Task: estimate the B3LYP result for Ga2SnGeS6 (Fdd2).
Answer: enthalpy of formation -0.58 eV atom⁻¹

Task: estimate the r²SCAN result for minium (Pb<sub>3</sub>O<sub>4</sub>).
Answer: enthalpy of formation -1.16 eV atom⁻¹
In experiments on Pb3O4 (P42/mbc), the formation enthalpy is -718.4 kJ/mol (298.15 K).

Q: What does PBE+D3 give for GaBr<sub>3</sub> (P2<sub>1</sub>/c)?
A: The enthalpy of formation is -0.79 eV atom⁻¹.
Experiment gives GaBr3 (phase not stated) a formation enthalpy of -367 kJ/mol (298 K).

Q: What does r²SCAN+D4 give for kesterite copper zinc germanium sulfide (I-4)?
A: The enthalpy of formation is -0.57 eV atom⁻¹.

Q: What does r²SCAN+D3 give for Heusler Pd2HfAl (Fm-3m)?
A: The enthalpy of formation is -0.84 eV atom⁻¹.

Q: What does PBEsol give for Sm<sub>2</sub>Ti<sub>2</sub>O<sub>5</sub>S<sub>2</sub> (I4/mmm)?
A: The enthalpy of formation is -2.98 eV atom⁻¹.

Q: What does rev-vdW-DF2 give for KV<sub>4</sub>O<sub>10</sub> (Cmcm)?
A: The enthalpy of formation is -2.49 eV atom⁻¹.

Q: What does r²SCAN give for Tl<sub>4</sub>Nb<sub>2</sub>S<sub>11</sub> (P-1)?
A: The enthalpy of formation is -0.67 eV atom⁻¹.